{"compound": "La2Ce3P4Te", "space_group": "R-3m", "method": "DFT-r2SCAN", "magnetic moment [μ_B/atom]": 0.00}
{"compound": "Li5BO4", "space_group": "Pmmn, no. 59", "method": "DFT-PBE", "magnetic moment [μ_B/atom]": 0.00}
{"compound": "AcKTe2", "space_group": "R-3m, no. 166", "method": "DFT-PBEsol", "magnetic moment [μ_B/atom]": 0.00}
{"compound": "ScSr2LiSi2", "space_group": "Pmc2_1, no. 26", "method": "DFT-r2SCAN", "magnetic moment [μ_B/atom]": 0.00}